{"compound": "Al(001)–MgSiN₂(100) interface", "method": "r²SCAN+rVV10", "metal–substrate distance [Å]": 2.06}
{"compound": "PtCoO₂(0001) (R-3m)/ScAlO₃(100) (Pnma) interface", "method": "r²SCAN+rVV10", "remark": "this method failed a lab check: work of separation", "ideal work of separation (W_sep) [J/m2]": 3.25}
{"compound": "film of crystalline Os on amorphous HfO₂", "method": "r2SCAN meta-GGA", "remark": "a learned potential made the glass; this method failed its lab check", "eWF [eV]": 4.443}
{"compound": "InGaAs₂(001) (P-4m2) [zincblende (100)]/ZnSnAs₂(100) (I-42d) interface, coincidence cell 3", "method": "r²SCAN+rVV10", "ideal work of adhesion [J/m2]": 1.91, "closest approach of atoms across the junction [Å]": 2.43, "interfacial dipole step Δ_dip [eV]": 0.13}
{"compound": "Zn(0001) on TiO2(001) (anatase structure)", "method": "r²SCAN+rVV10", "remark": "this method failed a lab check: a work of adhesion's change between two substrates", "separation work [J/m2]": 0.62, "work of adhesion (capped at twice the metal surface energy) [J/m2]": 0.62, "contact angle [deg]": 86}
{"compound": "NiAl(111) (Pm-3m)/La₂O₂S(0001) (P-3m1) interface", "method": "r²SCAN+rVV10", "remark": "this method failed a lab check: work of separation", "ideal work of separation (W_sep) [J/m2]": 2.48}
{"compound": "PtTe/1L TiS₃ contact", "method": "r²SCAN+rVV10 with HSE06 band edges", "remark": "this method failed a lab check: a barrier's change between two contacts, against spectra", "n-type Schottky barrier height [eV]": 0.353, "p-type Schottky barrier height [eV]": 0.762}
{"compound": "R-3m Ba2NF(0001) on I4/mmm Ca4As2O(101)", "method": "r²SCAN+rVV10", "ideal work of separation (W_sep) [J/m2]": 1.04, "d_min (film–substrate) [Å]": 2.17, "interface dipole (ID) [eV]": -0.14}